First-principles data

Formula & System & Method & d(H_ads–Rh_surf), shortest [Å] \\
\hline
H(ads) on Rh(111) with 1.9 C5H4Et(ads) per nm² already present & surface cell area 1.57 nm² & rev-vdW-DF2 & 1.82 \\